DFT results

Q: What does MACE-MPA-0 (machine-learned potential) give for Li substituting for Ga (site 1 of 3) in Sr2Pd3AuGa4 in P-4m2 (1 in 16)?
A: The substitution energy E_sub is 0.24 eV.

Q: What does HSE06 give for Al2S3 in C2/m, No. 12?
A: The calculated largest E_g near the Fermi energy is 2.656 eV and the calculated HOMO-LUMO gap is 2.656 eV.
When Al2S3 (P61) is measured, the band gap is 4.1 eV.

Task: estimate the LDA result for Zr6MnIn2 in P-62m, No. 189.
Answer: density of states within about 0.4 eV of the Fermi energy 1.129 states/eV per atom

Task: estimate the SCAN+rVV10 result for Cd substituting for In (site 1 of 2) in ScInO3 in R3 (1 in 8).
Answer: calculated largest E_g near the Fermi energy 3.038 eV and calculated HOMO-LUMO gap 0.000 eV

Q: What does LDA give for the (100) surface of Ca4PbTe5 in I4/mmm (9.0 Å film)?
A: The E_vac − E_VBM is 4.77 eV.

Q: What does BEEF-vdW give for the (001) surface of Li2AuSn2 in I41/amd (9.8 Å film)?
A: The calculated E_gap is 0.00 eV.

Q: What does r2SCAN give for TaMo3 in Immm, No. 71?
A: The calculated E_gap is 0.00 eV.

Task: estimate the rev-vdW-DF2 result for AlTaSe4 in P2/m, No. 10.
Answer: density of states within about 0.4 eV of the Fermi energy 0.234 states/eV per atom